Simulation summary

Calculations on Cu$_{2}$HfTe$_{4}$Tl$_{2}$ in C222 with r²SCAN+rVV10 yield a V/N of 29.0 Å^3/atom.
With DFT (r2SCAN), we obtain for NTc$_{6}$ in P$\bar{3}$1m a V/N of 13.1 Å^3/atom.
With DFT (r2SCAN), we obtain for cesium neptunate in I4/mmm a V/N of 20.4 Å^3/atom.
Calculations on K$_{10}$Pd$_{2}$S$_{7}$ in P$\bar{1}$ with r²SCAN+rVV10 yield a ΔH$_{f}$ of -1.09 eV per atom.
Calculations on LiScTiO4 in C2 with r²SCANh yield a calculated E$_{gap}$ of 3.90 eV.
Calculations on BIr$_{2}$ in Fm$\bar{3}$m with DFT (r2SCAN) yield a V/N of 12.4 Å^3/atom.
Calculations on Cl$_{14}$Co$_{3}$Tl$_{8}$ in C2/m with r²SCAN+U+rVV10 yield a maximum on-site magnetic moment of 2.62 μ_B and a saturation magnetisation μ_0M_s of 0.00 T.
Calculations on Mg2C3 in Pnnm with hybrid DFT (HSE06) yield a calculated E$_{gap}$ of 2.42 eV.